{"compound": "LaYAu2Ga2", "space_group": "#164", "method": "r2SCAN", "C11 [GPa]": 187, "C12 [GPa]": 72.2, "C13 [GPa]": 53.4, "C33 [GPa]": 113, "C44 [GPa]": 37.7, "C14 [GPa]": 5.8}